AcOOH-mediated oxidation of the silicon model compound Si(OH)3–SiH(SiH3)2 at its Si–Si bond in water, 3 further explicit waters, etchant at 1 mol/L, multistep oxidation
functional: LC-ωPBE-D3(BJ)/SMD//B3LYP-D4
remark: this method missed its lab check
Gibbs free energy barrier at 25 °C (largest rise from the reactants or any preceding minimum): 84.4 kJ mol⁻¹
base-10 logarithm of the per-bond Eyring rate in s⁻¹ at 25 °C and an etchant concentration of 1 mol L⁻¹: -2.0

dissociation of adsorbed CH3CH(CH3)OH to adsorbed CH3CH(CH2)OH and H on Ru(0001) with 2.5 preadsorbed acetylacetonate ligands per nm², 1.59 nm² cell, acac: acetylacetonate
functional: optB88-vdW//rev-vdW-DF2
remark: the same calculation in rev-vdW-DF2 missed its lab check on clean surfaces' barriers; any barrier to entering the layer is left out
transition-state energy relative to the gas-phase reactant: -0.14 eV

α-cristobalite SiO2(101) slab bearing 4.9 single silanols (≡Si-OH) per square nanometer of surface, loss peak (mostly the O-H stretch of weakly hydrogen-bonded OH bonded to Si; the lower in wavenumber of 2 such) in the infrared difference spectrum (after less before, reacting groups only, field normal to the surface, 20 cm-1 line width) of the step O-H* + Ir(MeCp)(chd) → O-Ir(chd)* + MeCpH (chd = 1,3-cyclohexadiene), 1.6 nm² cell
functional: r²SCAN+rVV10
remark: not checked against measurements; the product may have lower forms
per-cell reduction in infrared intensity IIR, from peak height as a single-line equivalent: 17 km/mol

post-reaction complex of the gas-phase protolysis SiH2I2 + CH3C(O)OH → SiH2IOC(CH3)(O) + HI, singlet
functional: ωB97X-D3(BJ)
r_H–I (bond formed during the reaction): 1.61 Å
MBO of the H–I bond that forms in the reaction: 0.97